Calculated properties

HSE06 ΔSCF on r2SCAN+rVV10 geometries gives a C atom (in a molecule with no bond to the surface; bonded to H, 2 C and Ir; one of 8 alike) of intact adsorbed (1,3-cyclohexadiene)(methylcyclopentadienyl)iridium on α-cristobalite SiO2(101) slab with single (Q3) silanols at a coverage of 4.9 nm⁻² (coverage 0.61 per nm²) (remark: its lab check passed, but had no case like this) a C 1s core ionization energy (relative to the vacuum level of the surface with no adsorbate, calibrated using one experimental peak) of 289.99 eV.

r2SCAN on r2SCAN+rVV10 geometries predicts that intact adsorbed Mo(CO)6 on fluorinated monoclinic HfO2(001), with 7.6 bridging F per nm² (coverage 0.95 per nm²) (remark: one of several forms of this termination; the surface is metastable, as it has a lower form) has a ΔVL on adsorption with respect to the adsorbate-free substrate of -0.87 eV.

PBEsol gives the band of the Si-O stretch of O bonded to Al and Si (mixed with the Al-O stretch of O bonded to Al and Si; one mode per cell) at the reacting site after the step O-H* + SiMe3(NMe2) → O-SiMe3* + HNMe2 on OH-terminated α-Al2O3(1-102) with 4.1 terminal OH nm⁻² and 4.1 bridging OH nm⁻² (1.2 nm² cell) (remark: not checked against measurements; the product may have lower forms; rough, from few k-points) a per-cell infrared absorption intensity summed over x and y in the surface plane of 58 km/mol.

PW6B95-D3(BJ)//ωB97X-D3(BJ) gives an intermediate of the gas-phase ligand exchange ReCl5 + Al(CH3)3 → Re(CH3)Cl4 + Al(CH3)2Cl (triplet, with both the old and the new bonds) (remark: not checked against measurements; strong spin-orbit coupling is left out) a ΔH_298 with respect to the isolated reactants of -101.7 kJ/mol.